DFT results

ordered In0.25Ga0.75Se (#8), 2D sheet, 1 layer by LDA -> calculated band gap 1.66 eV